compound  symmetry  case  functional  remark  magnetic moment per atom [μB/atom]
N4 Nb2 Ta1 V1(11-20)  P-6m2  5.8 Å film  DFT (r2SCAN)  doubtful  0.03